Simulation summary

| compound | case | method | remark | a_iso(¹⁷O) [MHz] | A_dip(¹⁷O) (A∥ = A_iso + 2A_dip) [MHz] |
|---|---|---|---|---|---|
| m-HfO2 | In-for-Hf substitution next to Cu at an interstitial site, charge +1, spin 1/2, about C1 symmetry, nucleus: O with 1 Cu at 1.90 Å, 2 Hf at 2.09 to 2.17 Å and 1 In at 2.25 Å, 1.9 Å from the atom with the most spin | r2SCAN on HSE06 geometries | in a test radical the isotropic part was over 25% off the all-electron value | -37.5 | -18.8 |
| corundum (Al2O3) | Zn-for-Al substitution next to the Al vacancy, charge -1, spin 3/2, about C1 symmetry, nucleus: O with 3 Al at 1.87 to 1.94 Å, with the most spin | r2SCAN on HSE06 geometries | the ground state is unsure; in a test radical the isotropic part was over 25% off the all-electron value | -30.1 | -36.8 |